Computed values

Q: What does HSE06 give for ordered Cs0.5Rb0.5Ag3Te2 (C2/m, #12)?
A: The calculated energy gap is 2.73 eV.